First-principles data

According to MS1, trigonal CsInMo2O8 (cesium indium molybdenum oxide) [P-3m1] (+2.4% uniaxial strain along [11-20], other dimensions held) has a calculated Eg (direct) of 4.594 eV. According to mBEEF, Mn2Ga2Si [P-3m1] (spins ferromagnetic) has a net spin moment of 0.9 μB/atom. According to HSE06+D3(BJ), orthorhombic LiO2Br [Cmcm] (on the lattice of LiO2Cl) has a calculated Eg (direct) of 4.136 eV. At the r²SCAN level, rhombohedral BiAlO3 [R3c] (+1% biaxial strain in the (11-20) plane) shows a cell volume per atom of 11 Å^3/atom. At the MACE-MPA-0 (machine-learned potential) level, TaW5Cr [Fmm2] shows a compression modulus of 338 GPa. According to MACE-MPA-0 (machine-learned potential), trigonal In2Al2SbAs3 [P3m1] has a compression modulus of 55 GPa. According to HSE06, tetragonal CaY2GaO (calcium yttrium gallium oxide) [P4/mmm] has an electronic density of states near the Fermi level (within about 0.2 eV) of 0.318 states/eV per atom. At the HSE06 level, HfNiGeSi [P4/nmm] (remark: doubtful: it includes the strain energy of another functional's geometry) shows a formation energy per atom of -0.6 eV per atom. At the PBEsol level, tetragonal Ir2Ni4Ga2C (iridium nickel gallium carbide) [P4/mmm] shows a formation energy per atom of -0.2 eV per atom. According to SOGGA, tetragonal Ni-Cu-Ga compound Ni5CuGa4 [P4/mmm] (-2.4% biaxial strain in the (001) plane, other dimensions held) has an electronic density of states near the Fermi level (within about 0.2 eV) of 0.447 states/eV per atom and an average in-plane stress (σxx + σyy)/2 (tensile > 0) of -10.36 GPa. At the r²SCAN level, rhombohedral Ba6Mo2N6O [R-3] shows a compression modulus of 54 GPa. At the LDA level, orthorhombic La2Sc2HfZrPt4 [C222] (+2.25% shear strain between [100] and [001]) shows an electronic density of states near the Fermi level (within about 0.2 eV) of 0.840 states/eV per atom. According to MACE-MPA-0 (machine-learned potential), orthorhombic ordered Ge0.4Si0.6 [Imma] (+1% biaxial strain in the (010) plane) has a cell volume per atom of 22 Å^3/atom. According to HSE06, monoclinic PtC2O4 [P21/c] has a calculated Eg (direct) of 2.915 eV and a median optical excitation energy of 8.595 eV. At the WC level, Hf2Rh3 [I4/mmm] shows an electronic density of states near the Fermi level (within about 0.2 eV) of 0.587 states/eV per atom. According to r²SCAN, RbCrS2 [C2/c] has a formation energy per atom of -1.1 eV per atom. At the GFN1-xTB (tight binding) level, tetragonal Rh-Au compound Rh8Au [I4/mmm] shows a Hill-averaged shear modulus GH of 56.66 GPa, an E_Hill of 154.0 GPa, an elastic constant C11 of 255.0 GPa, an elastic constant C12 of 146.9 GPa, an elastic constant C13 of 141.3 GPa and an elastic constant C33 of 267.4 GPa. According to HSE06, NbIrPb [F-43m] has a cell volume per atom of 20 Å^3/atom. At the HSE06+D3 level, monoclinic Mo3S4Se2 [Cm] (+3% biaxial strain in the (001) plane, other dimensions held) shows an average distance from each atom to its closest neighbor of 2.416 angstrom, a minimum first-shell distance around Mo of 2.379 angstrom and a maximum distance from Mo to its first-shell neighbors of 2.520 angstrom. According to r2SCAN+rVV10, trigonal Sn2ZrSe5Te [P3m1] has a calculated density of 5.775 g/cm³, an average distance from each atom to its closest neighbor of 2.739 angstrom, a cell length a of 3.853 angstrom, a lattice constant c of 19.03 angstrom and an average of the 6 shortest interatomic distances from the Sn site of 2.770 angstrom. At the AK13 level, rhombohedral AlGa3Sb2As2 [R3m] shows an electron effective mass m* of 0.08 m₀. According to HSE06, Sr2SiGeH12 [R-3m] has a calculated Eg (direct) of 3.301 eV and a harmonic average of the effective mass of holes over crystal directions of 0.730 m₀. At the PBEsol level, rhombohedral Mo-Co-Ag compound Mo2Co3Ag2 [R3m] shows a net spin moment of 0.4 μB/atom. According to vdW-DF2, orthorhombic Fe-Co-Pt compound Fe2CoPt3 [Cmmm] (at 20 GPa) has a calculated bandgap of 0.0 eV.